Simulation summary

Compound  Symmetry  Case  measured  Method  Result
Pb1 Y1 Zr1  P4/nmm  -  -  optB88-vdW  density of states within about 0.2 eV of the Fermi level 0.777 states/eV per atom
V5Ge  Cmmm  at 5 GPa  -  r²SCAN  density of states within about 0.2 eV of the Fermi level 0.800 states/eV per atom
Ga1 Zn3 Zr2  Pmm2  -  -  r²SCAN+SOC  density of states within about 0.2 eV of the Fermi level 0.463 states/eV per atom
Se3 Ti2  R-3c  -  -  OFR2  density of states within about 0.2 eV of the Fermi level 0.725 states/eV per atom
L12 Ni3Fe  -  -  ordered moment = 2.99 μB (Cu3Au type, for Fe, ordered state)  PBEsol+SOC  density of states within about 0.2 eV of the Fermi level 0.791 states/eV per atom; largest spin moment on one atom 2.854 μB; largest orbital moment on one atom, in size 0.056 μB
Ca1 Ga1 Ir2 Y1  Imm2  [001], [100] shear strain component = +3%  -  r²SCAN  density of states within about 0.2 eV of the Fermi level 0.521 states/eV per atom; energy relative to the unstrained cell 2.651 meV/atom; shear stress 1.394 GPa
NaSe2F2  C2/m  -  -  DFT-LDA  density of states within about 0.2 eV of the Fermi level 0.141 states/eV per atom; shear modulus (Hill average) 15.21 GPa; Young's modulus (Hill average) 40.04 GPa; Poisson's ratio (Hill average) 0.316; longitudinal speed of sound in a polycrystal 3.639 km/s; transverse speed of sound in a polycrystal 1.888 km/s
Ba1 La3 Pd1  Pm-3m  lattice fixed to that of BaSr3Pd  -  r²SCAN  density of states within about 0.2 eV of the Fermi level 2.302 states/eV per atom
Ni1 Rh1 Ru1 Ta1  Pmmm  -  -  r²SCAN  density of states within about 0.2 eV of the Fermi level 0.775 states/eV per atom; mean Fermi velocity 3.639 10⁵ m/s; Drude plasma energy (mean over directions) 5.061 eV; resistivity times mean free path, ρλ (mean over directions) 9.194 10⁻¹⁶ Ω m²
CaRuNiO6  P312  -  -  SCAN+rVV10  density of states within about 0.2 eV of the Fermi level 0.419 states/eV per atom; spin polarisation near the Fermi level 100 %; largest spin moment on one atom 1.356 μB
SiGe4C  P3m1  at 1.5 GPa  -  GGA-PBEsol  density of states within about 0.2 eV of the Fermi level 0.104 states/eV per atom
Ca1 La2 Pt1 Sr1  P4/mmm  -  -  SG4  density of states within about 0.2 eV of the Fermi level 1.084 states/eV per atom